Simulation summary

We ran r²SCAN+rVV10 on the reaction C2F3O2* + H2O → CF3COOH + OH* at a full inhibitor layer of CF3COOH (bound by CF3COOH + OH* → C2O2F3* + H2O; 4.2 per nm²) on a-HfO₂ slab with 6.7 surface OH per nm² (supercell area of 1.19 nm²) (remark: this method missed its lab check on layers' densities and losses; one patch of a glass that a learned potential made) and found that its reaction energy (from the separated reactants to the adsorbed products) is 0.18 eV and its reaction energy (from the separated reactants to the separated products) is 1.21 eV.

We ran rev-vdW-DF2//r²SCAN+rVV10 on the reaction O-[C3H9Si]* + Si(OH)(OtBu)3 → O-Si(OtBu)3* + [C3H9Si]OH (Si(OH)(OtBu)3 = tris(tert-butoxy)(hydroxy)silane) at a full inhibitor layer of (dimethylamino)trimethylsilane (bound by SiMe3(NMe2) + H* → SiC3H9* + C2H7N; 0.7 per nm²) on amorphous SiO₂ with a methylated surface, used as a model of SiOCH, having 2.8 Si-CH₃ and 1.4 OH per square nanometer (supercell area of 1.45 nm²) (remark: not checked against measurements; one patch of a glass that a learned potential made; the slab may have a lower form) and found that its reaction energy (from the separated reactants to the adsorbed products) is -0.72 eV and its reaction energy (from the separated reactants to the separated products) is -0.21 eV.

We ran r²SCAN+rVV10 on the reaction C4H10N* + H2O → BuNH2 + OH* at a full inhibitor layer of butylamine (bound by BuNH2 → C4H10N* + ½ H2; 6.1 per nm²) on bare W(110) (1.48 nm² cell) and found that its Bader charge of the reacting N atom at the transition state is -1.23 e, its Bader charge of the reacting O atom at the transition state is -1.24 e and its Bader charge of the reacting H atom at the transition state is 0.60 e.

We ran transition-state theory on r²SCAN+rVV10 on the reaction [C8H18O3P]H* + Ru(EtCp)2 → [C8H18O3P]Ru(EtCp)* + EtCpH (Ru(EtCp)2 = bis(ethylcyclopentadienyl)ruthenium) at a full inhibitor layer of octylphosphonic acid (bound by OctPO3H2 → PC8H18O3* + ½ H2; 5.7 per nm²), less one molecule per cell, on bare Ru(0001) surface (supercell area 1.57 nm², p_gas = 10 Pa) (remark: not checked against measurements; a higher saddle may lie on the way; an inhibitor lifts off the surface, over an unknown barrier; an unconfirmed saddle; the reference layer relaxed to a lower form; with estimated vibrations) and found that its log10 of the prefactor of the reaction from the adsorbed state in s⁻¹ (250 °C) is 12.8 and its log10 of the rate constant of the reaction from the adsorbed state in s⁻¹ (250 °C) is -18.9.

We ran transition-state theory on optB88-vdW//r²SCAN+rVV10 on bis(ethylcyclopentadienyl)ruthenium adsorbed on a full inhibitor layer of diethyl sulfide (bound by Et2S → C2H5S* + C2H5*; 2.2 per nm²) on clean TiN (100) facet (supercell area of 1.78 nm²) (remark: not checked against measurements; with estimated vibrations) and found that its Arrhenius activation energy of molecular desorption (250 °C) is 0.97 eV, its log10 of the rate constant of molecular desorption in s⁻¹ (150 °C) is 6.7, its log10 of the rate constant of molecular desorption in s⁻¹ (250 °C) is 8.9 and its log10 of the rate constant of molecular desorption in s⁻¹ (350 °C) is 10.4.

When the reaction [C6H6N]* + RuCpEt(CO)2 → Et* + [C6H6N]Ru(C5H5)(CO)2 (RuCpEt(CO)2 = dicarbonyl(cyclopentadienyl)(ethyl)ruthenium) at a full inhibitor layer of aniline (bound by aniline → C6H6N* + ½ H2; 5.4 per nm²) on bare Cu(111) surface (supercell area 1.48 nm², p_gas = 10 Pa) is calculated with transition-state theory on rev-vdW-DF2//r²SCAN+rVV10 (remark: not checked against measurements; a surface atom is drawn up, over an unknown barrier; an inhibitor lifts off the surface, over an unknown barrier; from a constrained structure, not a true saddle; the final products' energy is unknown; with estimated vibrations), the log10 of the net rate per site in s⁻¹, ignoring competing reactions (150 °C) is -36.0, the log10 of the net rate per site in s⁻¹, ignoring competing reactions (250 °C) is -29.4 and the log10 of the net rate per site in s⁻¹, ignoring competing reactions (350 °C) is -25.0.